Calculated properties

1. MgPd2As (space group Pnma), neutral Mg vacancy, 32-atom cell, from the pure elements: DFT-r2SCAN formation energy 2.07 eV
2. MnFe6Ga6 (space group Immm), neutral Ga vacancy (6-fold site), 26-atom cell, from the pure elements: DFT-r2SCAN (remark: doubtful: it includes the strain energy of another functional's geometry) formation energy 2.47 eV
3. monoclinic Ag7Te3Se (space group Cm, No. 8), neutral Te-on-Ag antisite defect (site 2 of 5), 33-atom cell, μ_i = μ_i(pure element): OFR2 (remark: doubtful: it includes the strain energy of another functional's geometry) formation energy 1.08 eV
4. tetragonal Mg3Pt12Bi (space group P4/mmm, No. 123), neutral Pt vacancy defect (site 1 of 5), 32-atom cell, μ_i = μ_i(pure element): PET-OMAD-S (machine-learned potential) formation energy 1.80 eV
5. hexagonal KPbP (space group P63mc, No. 186), neutral P-on-Pb antisite defect, 24-atom cell, μ_i = μ_i(pure element): DFT-r2SCAN formation energy 1.01 eV
6. tetragonal ScAl4N5 (space group I-4m2, No. 119), neutral Sc vacancy defect, 50-atom cell, μ_i = μ_i(pure element): DFT-HSE06 formation energy 8.98 eV
7. orthorhombic SrCa3Ag4 (space group Pmm2, No. 25), neutral Sr-on-Ca antisite defect (site 3 of 3), 32-atom cell, μ_i = μ_i(pure element): PET-OMAD-S (machine-learned potential) formation energy 0.11 eV
8. triclinic TiGa (space group P-1, No. 2), neutral H at an interstitial site, 32-atom supercell, Ti-rich conditions: DFT-r2SCAN formation energy -0.49 eV
9. rhombohedral SnGe3Te4 (space group R3m, No. 160), neutral Ge-on-Sn antisite defect, 32-atom cell, μ_i = μ_i(pure element): DFT-HSE06 (remark: doubtful: it includes the strain energy of another functional's geometry) formation energy 0.34 eV
10. tetragonal Zr2AuZn (space group P4/mmm, No. 123), neutral Au-on-Zn antisite defect, 32-atom cell, μ_i = μ_i(pure element): PET-OMat-S (machine-learned potential) formation energy -0.39 eV
11. Mn2Co3Ni3 (space group P4mm), neutral Ni-on-Co antisite (next to 4 Co, 4 Mn and 4 Ni), 32-atom cell, from the pure elements: DFT-PBEsol formation energy 0.07 eV
12. orthorhombic WMo2Ru5 (space group Fmm2, No. 42), neutral Ru-on-W antisite defect, 32-atom cell, μ_i = μ_i(pure element): rev-vdW-DF2 (remark: doubtful: it includes the strain energy of another functional's geometry) formation energy 0.28 eV
13. tetragonal IrIn8O8 (space group I4/mmm, No. 139), neutral Ir-on-In antisite defect (site 1 of 2), 34-atom cell, μ_i = μ_i(pure element): DFT-r2SCAN (remark: doubtful) formation energy 4.47 eV
14. tetragonal MgPt2Ga (space group P4/mmm, No. 123), neutral Mg-on-Pt antisite defect, 32-atom cell, μ_i = μ_i(pure element): DFT-HSE06 (remark: doubtful: it includes the strain energy of another functional's geometry) formation energy 1.80 eV
15. tetragonal Mg9InSn2 (space group P4/mmm, No. 123), neutral Sn self-interstitial, 24-atom cell, μ_i = μ_i(pure element): optB86b-vdW (remark: doubtful: it includes the strain energy of another functional's geometry) formation energy 1.95 eV
16. AuCu3-type UPb3, neutral Pb-on-U antisite defect, 32-atom supercell, U-rich conditions: SevenNet-l3i5 (machine-learned potential) (remark: not the ground state) formation energy -0.04 eV
17. orthorhombic LiSrBi (space group Pnma, No. 62), neutral Bi-on-Sr antisite defect, 24-atom cell, μ_i = μ_i(pure element): TPSS (remark: doubtful: it includes the strain energy of another functional's geometry) formation energy 2.52 eV
18. monoclinic Cs3KAg2Sb2 (space group Pm, No. 6), neutral Sb vacancy defect (9-fold site), 32-atom cell, μ_i = μ_i(pure element): DFT-HSE06 formation energy 2.96 eV
19. trigonal Pb2Bi2S3Po2 (space group P-3m1, No. 164), neutral He at an interstitial site, 36-atom cell, μ_i = μ_i(pure element): r2SCAN+rVV10 formation energy 0.44 eV
20. monoclinic Zn3Al2Sn3N8 (space group Pm, No. 6), neutral Al vacancy defect (site 2 of 2), 32-atom cell, μ_i = μ_i(pure element): DFT-HSE06 (remark: doubtful: it includes the strain energy of another functional's geometry) formation energy 7.40 eV
21. trigonal Ga3Al5N7P (space group P3m1, No. 156), neutral P-on-Ga antisite defect (site 3 of 3), 48-atom cell, μ_i = μ_i(pure element): PET-MAD-S 1.6 (machine-learned potential) (remark: doubtful) formation energy 2.89 eV
22. trigonal Nb2TiSiC4 (space group P3m1, No. 156), neutral C vacancy defect (next to 4 Nb), 32-atom cell, μ_i = μ_i(pure element): revTPSS (remark: doubtful: it includes the strain energy of another functional's geometry) formation energy 0.11 eV
23. MgCd2ZnSe4 (space group Pm), neutral Zn-on-Mg antisite, 32-atom cell, from the pure elements: DFT-PBEsol formation energy 1.19 eV
24. tetragonal MgTi2Ir2Co2Al (space group P-4m2, No. 115), neutral Co-on-Mg antisite defect, 32-atom cell, μ_i = μ_i(pure element): DFT-PBEsol formation energy 1.13 eV